Simulation summary

BaZnC<sub>2</sub>O<sub>6</sub> (space group R-3c, No. 167) / r2SCAN meta-GGA / energy of formation -1.99 eV per atom
Y4CI5 (space group C2/m), wavelength: 633, thickness: 10 / r2SCAN+rVV10 / least plasma energy over polarisations 0.44 eV / width of the clear window above the lowest plasmon 0.00 eV / reflectance at 633 nm 27 % / plasmonic quality −ε1/ε2 at 633 nm 0.00 / lightness L* 54 / redness a* 6
Zr<sub>2</sub>CTe<sub>2</sub> (space group R-3m, No. 166) / r2SCAN+rVV10 / net moment 0.00 μB per atom
HfCaS<sub>3</sub> (space group Cmcm, No. 63) / r2SCAN+rVV10 / energy of formation -2.06 eV per atom